MnO4Ti in Cmmm, orthorhombic (+2.4% biaxial strain parallel to (100)) was studied in LDA, where its net magnetization equals 0.00 μ_B/atom.
Co2Mn3Ni7 in P2/m, monoclinic (+0.8% biaxial strain parallel to (001)) was studied in PBEsol, where its net magnetization equals 1.13 μ_B/atom.
Within PBEsol, Sn2HfRuO6 in P4/mmm (at 4 GPa) is found to have a net magnetization of 0.10 μ_B/atom.
FeMnNi3Pd3 in P-4m2, tetragonal (+1% biaxial strain parallel to (001), zero out-of-plane strain) was studied in PBEsol, where its net magnetization equals 1.22 μ_B/atom.
Fe4Co3Ni in P4/mmm (P4/mmm order with 33% unlike pairs) was studied in RPBE, where its net magnetization equals 2.15 μ_B/atom.
GdInO3 in C2/m (on the lattice of GdGaO3) was studied in PBE, where its net magnetization equals 1.40 μ_B/atom.
Nb2O8VW in Pm, monoclinic was studied in r2SCAN, where its net magnetization equals 0.21 μ_B/atom.
CrHfN2 in P-3m1, trigonal was studied in r2SCAN, where its net magnetization equals 0.62 μ_B/atom.
kappa-AlCFe3 in Pm-3m, cubic was studied in LDA, where its net magnetization equals 0.29 μ_B/atom.
CoO2Zn in P3m1, trigonal was studied in PBE (remark: not the ground state), where its net magnetization equals 0.75 μ_B/atom.
Fe2Pd3Pt3 in P4mm, tetragonal (-2.25% biaxial strain parallel to (001), zero out-of-plane strain) was studied in PBE, where its net magnetization equals 1.07 μ_B/atom.
Within PBEsol, AlO3V in R32, rhombohedral (+0.5% biaxial strain parallel to (0001)) is found to have a net magnetization of 0.40 μ_B/atom.
LaTiO3 (lanthanum titanium trioxide) in P3m1, trigonal (at the lattice parameters of LaScO3) was studied in PBEsol, where its net magnetization equals 0.20 μ_B/atom. Measurements on unstrained LaTiO3 (phase not stated) find a saturation moment per atom of 0.0014 μB (polycrystal, 4.2 K, weak ferromagnet, approximate value).
A 2D slab of MoPtTe4 was studied in PBEsol, where its net magnetization equals 0.00 μ_B/atom.
B2Co6Sn5 in P-62m, hexagonal was studied in PBE, where its net magnetization equals 0.00 μ_B/atom.
F6K2MgMn in C2/m, monoclinic was studied in PBE, where its net magnetization equals 0.50 μ_B/atom.
Within PBE, NiAu in P4/mmm (spins ferromagnetic) is found to have a net magnetization of 0.17 μ_B/atom.
Within rVV10, CuGe2HfO5 in P3m1, trigonal is found to have a net magnetization of 0.02 μ_B/atom.
Within LDA, AlCo2Cr in Fm-3m, cubic is found to have a net magnetization of 0.75 μ_B/atom. Experimentally, AlCo2Cr (Fm-3m) has a saturation moment per atom of 0.388 μB (ground state).
Hf3V2 in P3m1 (on the lattice of Hf3Ta2) was studied in LDA, where its net magnetization equals 0.00 μ_B/atom.
fcc cobalt metal was studied in LDA, where its net magnetization equals 1.54 μ_B/atom. Measurements on Co (Fm-3m) find a saturation moment per atom of 1.753 μB (fcc, 0 K).
MnSe (manganese monoselenide) in P6_3/mmc, hexagonal (+0.5% biaxial strain parallel to (10-10)) was studied in PBEsol, where its net magnetization equals 0.00 μ_B/atom.
Co4CuPd in P4/mmm, tetragonal was studied in vdW-DF, where its net magnetization equals 1.30 μ_B/atom.
Within rev-vdW-DF2, NbCr3C4 in C2/m (spins ferromagnetic) is found to have a net magnetization of 0.51 μ_B/atom.